Computed values

Within DFT (r2SCAN), beta′-AlNi2Ti is found to have an avg. Bader vol. (Ni) of 16.7 Å3, an avg. Bader vol. (Ti) of 9.4 Å3 and an avg. Bader vol. (Al) of 7.2 Å3.
Within DFT (r2SCAN), LaAgMo2O8 in I-4 is found to have a hole eff. mass (ab plane) of 9.6 m_e and a c-axis hole effective mass of 14 m_e.
tetragonal F5KNaNbO in #129 was studied in DFT (r2SCAN), where its bulk elastic modulus equals 35 GPa.
Within r2SCAN+rVV10, La3SbAsO in P21/m is found to have a partial DOS of La 5d states at EF per eV and La atom of 0.60, a partial DOS of La 4f states at EF per eV and La atom of 0.052, a partial DOS of Sb 5s states at EF per eV and Sb atom of 0.002, a partial DOS of Sb 5p states at EF per eV and Sb atom of 0.074, a partial DOS of As 4s states at EF per eV and As atom of 0.008 and a partial DOS of As 4p states at EF per eV and As atom of 0.047.
hexagonal K6P4Tc in #186 was studied in r2SCAN+rVV10, where its ΔHf equals -0.48 eV per atom.
Within r2SCAN+rVV10, the Mössbauer hyperfine parameters of 119Sn in monoclinic K2SnTe4U in #10 is found to have a tin isomer shift referenced to SnO2 or CaSnO3 of 3.67 mm/s, a Sn Mössbauer ΔEQ of -0.21 mm/s, a main component Vzz of the EFG tensor at Sn of 2.43 ×10²¹ V/m² and an EFG asymmetry parameter η at the Sn site of 0.48.
orthorhombic Al6Cu5Ir in #71 was studied in DFT (r2SCAN), where its shear modulus G equals 61.5 GPa, its elastic modulus equals 163 GPa, its Poisson's ratio (μ) equals 0.32, its crystallographic density Dx equals 7.15 g/cm3, its incompressibility K equals 153 GPa and its universal anisotropy factor AU equals 3.8.
orthorhombic IrNb6Ta in #65 was studied in DFT (r2SCAN), where its partial DOS of Ta 5d states at EF per eV and Ta atom equals 0.83, its partial DOS of Nb 4d states at EF per eV and Nb atom equals 0.70 and its partial DOS of Ir 5d states at EF per eV and Ir atom equals 0.30.
Within r2SCAN+U, monoclinic LiMoO6Sr3 in #15 is found to have an avg. Bader vol. (Li) of 3.5 Å3, an avg. Bader vol. (Sr) of 16.4 Å3, an avg. Bader vol. (Mo) of 9.1 Å3 and an avg. Bader vol. (O) of 15.1 Å3.
Within DFT (r2SCAN), monoclinic Au2CuPd2 in #12 is found to have a ΔHf of -0.10 eV per atom.
hexagonal Al3CoSn2Zr3 in #189 was studied in DFT (r2SCAN), where its unscreened intraband plasma energy equals 2.63 eV, its smallest principal Drude plasma energy ħω_p equals 2.52 eV, its first (lowest) plasmon energy equals 16.08 eV, its opaque-surface solar absorptance α_sol equals 48 %, its luminous transmittance of a 10 nm thick film equals 23 % and its width of the hyperbolic frequency range equals 0.00 eV.
monoclinic Ag2Na2Te4Th in #12 was studied in r2SCAN+rVV10, where its main component Vzz of the EFG tensor at Na equals 0.53 ×10²¹ V/m², its EFG asymmetry parameter η at the Na site equals 0.13, its absolute value of the nuclear quadrupole coupling constant of sodium equals 1.33 MHz, its highest ν_NQR(Na) equals 0.669 MHz, its main component Vzz of the EFG tensor at Ag equals 1.98 ×10²¹ V/m² and its EFG asymmetry parameter η at the Ag site equals 0.35.
Within DFT (r2SCAN), orthorhombic Ir2Mg8Pt in #71 is found to have a reflection dip wavelength λ_dip of 400 nm and a reflectance R(λ_dip) of 51 %.
monoclinic Mg3N6TaTi2 in #12 was studied in DFT (r2SCAN), where its absolute value of the nuclear quadrupole coupling constant of tantalum equals 295 MHz and its highest ν_NQR(Ta) equals 57.2 MHz.
YGa5 in Cmmm was studied in DFT (r2SCAN), where its σ_abs/V for a small spherical nanoparticle in water at λ = 400–700 nm equals 7.4 μm²/μm³ and its σ_abs/V for a small spherical nanoparticle in water at λ = 700–1350 nm equals 2.2 μm²/μm³.
Within r2SCAN+rVV10, monoclinic Cl6Ga2Zn in #15 is found to have a splitting of the top two valence bands of 0.11 eV.
Within hybrid DFT (HSE06), tetragonal BiCsEu in #129 is found to have a calculated energy gap of 1.34 eV.
Within DFT (r2SCAN), orthorhombic B4GdV in #55 is found to have a spontaneous magnetization of 1.32 T and a spin polarisation P(EF) of -26 %.
rhombohedral AlSiTe in #166 was studied in r2SCAN+SOC, where its magnitude of the valence-band spin splitting equals 0.00 meV, its spin-splitting parameter α of the valence band equals 0.00 eV Å, its conduction band spin-splitting energy equals 0.00 meV and its coefficient α of the linear-in-k spin splitting in the conduction band equals 0.00 eV Å.
tetragonal Fr2KTaTe4 in #121 was studied in r2SCAN+rVV10, where its average electron effective mass equals 0.88 m_e.
Within r2SCAN+rVV10, orthorhombic As2Ba2Mg in #36 is found to have a C44 of 20.7 GPa, a C55 of 30.8 GPa and a C66 of 29.0 GPa.
Within DFT (r2SCAN), orthorhombic Au3Nb12Rh in #47 is found to have a real part of the relative permittivity at 633 nm of -7.0 and an absorptive part ε2 of the complex permittivity for 633 nm light of 33.
tetragonal CCuFeY2 in #123 was studied in DFT (r2SCAN), where its Im ε_inter at ħω = 0.5 eV equals 52, its Im ε_inter at ħω = 0.75 eV equals 30, its Im ε_inter at ħω = 1 eV equals 24, its Im ε_inter at ħω = 1.25 eV equals 13, its Im ε_inter at ħω = 1.5 eV equals 11 and its Im ε_inter at ħω = 2 eV equals 16.
Within r2SCAN+rVV10 shifted to the HSE06 gap, trigonal BaBr9Cs3Mg2 in #164 is found to have a static refractive index n(0) of 1.77, a high-frequency dielectric constant ε∞ of 3.12, a refractive index n (λ = 589 nm) of 1.80, an optical anisotropy Δn in the long-wavelength limit of 0.007, a birefringence (λ = 589 nm) of 0.009 and an Abbe value of 34.